1. baddeleyite (ZrO2), pair made of a C-for-O substitution and a Hf-for-Zr substitution, charge +3, spin 1/2, on the O site with 3 Zr at a mean 2.09 Å, about C1 symmetry, nucleus: Zr with 7 O at 2.09 to 2.23 Å, 2.92 Å from the atom with the most spin: HSE06 (remark: the isotropic part is numerically unsure by about 3 MHz; the isotropic part lacks core polarization) smallest-magnitude principal value of the ⁹¹Zr hyperfine tensor -6.53 MHz, zirconium-91 principal hyperfine coupling (intermediate in magnitude) -6.66 MHz, ⁹¹Zr hyperfine interaction tensor eigenvalue of greatest magnitude -12.1 MHz